First-principles data

indium zinc oxide (amorphous, 1 In per 3 Zn), Zn atom (bonded to 4 O; 3.57 Å from the defect) at interstitial H (charge -1; as H on metal; nearest metals Zn at 1.7 Å, Zn at 1.8 Å, In at 2.7 Å, Zn at 2.7 Å and Zn at 2.9 Å); r2SCAN (remark: not checked against measurements; a learned potential made the glass; usually not the lowest form at this charge; without the cell's charged background, about 0.2 eV higher per unit of positive charge; with the core hole its sign may differ); initial-state Zn 1s binding energy relative to the average for zinc in the defect-free film: -0.48 eV; initial-state zinc 1s core-electron binding energy minus that of the same atom without the defect: 0.04 eV